- gas-phase dissociative electron attachment e⁻ + Nb(O)Me2 → NbMe2 + O⁻: CCSD(T)//ωB97X-D3(BJ) (remark: not checked against measurements; some of this molecule's thresholds have a large triples correction) thermochemical threshold energy at 0 K 6.53 eV